Computed values

At the DFT (r2SCAN) level, H at the Σ5 (001) twist GB in fcc Rh (Γ = 1/0.72 atoms/nm²) (remark: not checked against measurements) shows an E(solute at its most stable site on either fracture surface) − E(solute on an interstitial site in bulk Rh) of -0.88 eV.